At the LAK on r²SCAN geometries level, an H atom (neighbours Ga at 1.57 Å (which has 4 O); nearest O at 2.77 and 2.83 Å) at an O vacancy holding one H (charge +1; as H on metal; the missing O was bonded to 2 Ga and 1 Zn; nearest metals Ga at 1.9 Å, Zn at 2.4 Å, Ga at 2.9 Å, Ga at 3.0 Å and In at 3.5 Å) in amorphous InGaZnO4 (remark: such values missed their lab check, which had only other elements; a learned potential made the glass) shows a nuclear quadrupole coupling constant C_Q of ²H of 0.074 MHz and an asymmetry parameter η of the electric field gradient tensor of 0.01.